Calculations on the (010) surface of TaIr5 [Cmmm] (11.6 Å film) with hybrid DFT (HSE06) yield a WF of 5.01 eV.
Calculations on the (001) surface of YIrSn [Pnma, No. 62] (d$_{slab}$ = 8.0 Å) with DFT (PBEsol) yield a WF of 3.44 eV.
Calculations on the (110) surface of MgScCu2 [Fm-3m] (8.9 Å film) with hybrid DFT (HSE06) yield a WF of 3.55 eV.
With hybrid DFT (HSE06), we obtain for the (110) surface of Ir$_{4}$Rh$_{5}$Ni [P4/mmm, No. 123] (d$_{slab}$ = 3.8 Å) (remark: doubtful) a WF of 5.08 eV.